HSE06 run on TaVWRu (P4mm), -4.5% uniaxial strain along [110] finished: volume = 14.8 Å³/atom
r²SCAN run on Cu2SnS3 (Cc), at 6 GPa (remark: without LO-TO splitting) finished: highest zone-center phonon frequency = 387 cm-1
HSE06 run on SnSiGe3O9 (C2) finished: formation energy = -1.80 eV/atom
r²SCAN run on w-AlN, +1.12% [0001]/[11-20] shear strain finished: lowest optical phonon at the zone centre (negative if imaginary) = 249.5 cm⁻¹, mean electronic relative permittivity = 4.201, long-wavelength refractive index (mean over directions) = 2.050; vs measured: unstrained AlN (P63mc): electronic permittivity = 4.6; unstrained AlN (wurtzite, P63mc): refractive index = 2.15 (300 K, infrared)